crystal; symmetry; case; theory; result
Fe₅CoNi₄; -; (110) film, ~8 Å thick ({310} of the parent tetragonal lattice), outermost Fe replaced by Mn; hybrid DFT (HSE06); calculated Eg 0.00 eV
NbPo₂H; R3m, #160; -; DFT (PBEsol); directionally averaged hole effective mass (harmonic mean) 0.331 m_e